Calculated properties

| crystal | symmetry | case | method | remark | result |
|---|---|---|---|---|---|
| HfSeTe | I212121 | - | vdW-DF3-opt1 | - | volume 34.1 Å³ per atom |
| tetragonal Ti2Ir3CuSi4 | P-4m2, no. 115 | - | DFT-r2SCAN | - | density 9.575 g/cm³; mean distance to the nearest neighbour 2.434 Å; lattice constant a 3.695 Å; lattice constant c 10.77 Å; mean distance from the Ti site to its 16 nearest neighbours 3.082 Å |
| orthorhombic Cr3FeCo4 | Pmm2, no. 25 | - | SG4 | doubtful: it includes the strain energy of another functional's geometry | energy relative to the Fmm2 order 0.097 meV/atom |
| tetragonal Ti2VPtN | P4/mmm, no. 123 | (110) biaxial strain, ε = -1% | DFT-r2SCAN | - | lattice constant a 4.122 Å; lattice constant c 3.805 Å; density 9.142 g/cm³; mean distance to the nearest neighbour 2.146 Å; shortest distance from N to its first shell of neighbours 1.902 Å; longest distance from N to its first shell of neighbours 2.061 Å |
| In3Sc2N5 | C2/m | - | DFT-r2SCAN | - | density 6.857 g/cm³; mean distance to the nearest neighbour 2.278 Å; lattice constant a 10.71 Å; lattice constant b 3.268 Å; lattice constant c 7.979 Å; β of the conventional cell 119.0 ° |
| trigonal PbCdSe2 | P3m1, no. 156 | - | DFT-r2SCAN | - | hole mass (harmonic mean over directions) 1.057 m_e |
| tetragonal cobalt monoboride | I4_1/amd, no. 141 | (001) biaxial strain, ε = +1% | mBEEF | - | density of states within about 0.2 eV of the Fermi level 0.573 states/eV per atom |
| monoclinic LiRuO3 | P2_1/m, no. 11 | - | SevenNet-0 (machine-learned potential) | - | bulk modulus 66 GPa |